First-principles data

crystal & space group & system & functional & remark & result \\
\hline
BaCdAsF & P4/nmm & (100) surface plane, film 6.6 angstroms in thickness & GGA-PBEsol & - & ionization energy 3.56 eV \\
Bi3SbSeTe5 & Imm2 & - & GGA-PBEsol & - & volume 31.1 Å³ per atom \\
Li2La4AgAuO4Se4 & I-42m & - & MACE-MPA-0 (machine-learned potential) & - & volume 19.5 Å³ per atom \\
CuMnBiSe3 & P21/m & (100) surface plane, film 15.1 angstroms in thickness & GGA-PBEsol & not the ground state & magnetic moment 0.83 μB per atom \\
LaCuO3 & R-3c & - & PBEsol+DMFT & - & largest lasting moment of a d shell in the paramagnet 0.109 μB; largest instantaneous moment of a d shell 0.941 μB \\
Sr2CaCu2 & P4/mbm & neutral B interstitial, 30-atom cell & SOGGA & - & density of states within about 0.4 eV of the Fermi level 0.678 states/eV per atom \\
Ba2Sb2AsP3 & P1 & - & r²SCAN & - & theoretical band gap 0.00 eV \\
Ni2CuAl4 & Amm2 & - & GGA-PBEsol & - & volume 13.1 Å³ per atom \\
sodium trifluorocuprate & Pnma & (001) surface plane, film 10.7 angstroms in thickness & r2SCAN+D4 & - & electron affinity 5.46 eV \\
2H-chromium disulfide & - & Bi_Cr, on 1 of 8 sublattice sites & r2SCAN+rVV10 & doubtful & substitution energy 4.35 eV \\
Cd3Hg5Te8 & Cm & neutral H interstitial, 32-atom cell, from the pure elements & HSE & doubtful: it includes the strain energy of another functional's geometry & formation energy 1.58 eV \\
ZrPtZn2 & F-43m & (110) surface plane, film 4.5 angstroms in thickness & GGA-PBEsol & - & work function 4.17 eV \\